Calculations on Ta3NbNi16Al4 (P-43m) with r2SCAN+rVV10 yield a calculated band gap of 0.00 eV.